r²SCAN run on Ce2PuZrN4 (P2/m) finished: total DOS at the Fermi energy calculated with SOC = 0.65 per eV per atom
r²SCAN run on Ta3B2As (P6_3/mmc) finished: orbital-resolved DOS at EF for Ta 5d (eV⁻¹ per Ta atom) = 0.26, orbital-resolved DOS at EF for B 2p (eV⁻¹ per B atom) = 0.088, orbital-resolved DOS at EF for As 4s (eV⁻¹ per As atom) = 0.011, orbital-resolved DOS at EF for As 4p (eV⁻¹ per As atom) = 0.11